DFT results

Q: What does r2SCAN give for Hg<sub>3</sub>K<sub>3</sub>Rb<sub>3</sub>Te<sub>2</sub>Se in No. 44?
A: The average distance from Se to its 8 nearest neighbors is 3.493 Å.